Calculated properties

At the r2SCAN meta-GGA level, CdZn2S2Te in P3m1 shows a formation energy of -0.74 eV per atom.
According to DFT-LDA, Mo substituting for Si in TaSi2 in P3112 (1 in 18) has a density of states within about 0.4 eV of the Fermi level of 0.360 states/eV per atom.
According to optB88-vdW, Nb8Mn in I4/mmm has a density of states within about 0.2 eV of the Fermi level of 1.166 states/eV per atom.
According to r2SCAN meta-GGA, D022 WNi3 has a volume of 11.6 Å³ per atom.
At the DFT (PBEsol) level, Nb substituting for Au in A15 Ta3Au in Pm-3n (1 in 8) shows a substitution energy of -0.41 eV.
At the HSE06 hybrid DFT level, a neutral thorium-on-palladium antisite defect in Th2Pd2In in P4/mbm (30 atoms per supercell, pure elements as reference) (remark: doubtful: it includes the strain energy of another functional's geometry) shows a formation energy of 4.29 eV.
At the HSE06 hybrid DFT level, Si substituting for As (site 1 of 3) in B6PAs3Sb2 in P3m1 (1 in 12) shows a substitution energy of 0.91 eV.
At the r2SCAN meta-GGA level, a tantalum dopant on a titanium site in D022 TiAl3 (1-in-9 replacement) shows a density of states within about 0.4 eV of the Fermi level of 0.387 states/eV per atom.
At the r2SCAN meta-GGA level, the (100) In2AlAsSb2 surface in I-4m2 (8.8 Å thin film) shows an electron affinity of 3.85 eV.
At the PET-OMat-S (machine-learned potential) level, CdZnSiGeAs4 in I-4 shows an elastic Debye temperature of 290.9 K.
At the HSEsol level, a tellurium dopant on a selenium site (site 5 of 5) in HfPt2SSe5 in P3m1 (1-in-20 replacement) shows a calculated widest gap near the Fermi level of 0.374 eV and a calculated gap between filled and empty levels of 0.374 eV.
According to DFT-LDA, Sr3ZrFe2O9 in P-3m1 has a density of states within about 0.4 eV of the Fermi level of 0.296 states/eV per atom, a spin polarisation near the Fermi level of -18.87 % and a largest spin moment on one atom of 2.557 μB.